Simulation summary

formula  symmetry  system  functional  remark  result
(1 1 0) BiCuCa surface  F$\bar{4}$3m  thickness t = 7.0 Å  SOGGA  doubtful: it includes the strain energy of another functional's geometry  surface energy 0.87 J/m2
BiTeO$_{4}$  C2  substitutional tin impurity at the bismuth site (Sn$_{Bi}$) (site 3 of 3), 1-in-4 replacement  HSE06  -  computed gap between filled and empty levels 1.392 eV; net spin moment of the cell 1 μB; largest spin moment on one atom 0.177 μB
(1 1 0) MoW$_{2}$Ge$_{2}$Si$_{4}$ surface  I4mm  thickness t = 9.1 Å  r2SCAN+SOC  -  work function 4.26 eV
(1 1 0) Ti$_{5}$S$_{4}$ surface  I4/m  thickness t = 13.2 Å  PET-OMat-S (machine-learned potential)  -  surface energy 0.63 J/m2